Simulation summary

formula  case  theory  remark  result
N$_2$H$_4$(ad) → 2 NH$_2$(ad) on Ir(111) (CH$_2$CHCH$_2$ precoverage: 2.9 nm⁻²)  lateral cell area: 1.03 nm²  rev-vdW-DF2  this method missed its lab check on clean surfaces' barriers; the layer rearranges into a higher form than its reference, and a lower one may exist; any barrier to entering the layer is left out  transition-state energy relative to the gas-phase reactant -0.95 eV
zinc-blende GeSi  iron-for-germanium substitution, ordered structure, charge state -1, 1 unpaired electron  r2SCAN + T-matrix  not checked against measurements; leaves out scattering by the defect's spin or reorientation; rough, as its electronic state depends on the k-points; the real, disordered material conducts heat much less well  frequency of the lowest phonon-scattering resonance, sharp or broad, determined from scattering phase shifts 1.3 THz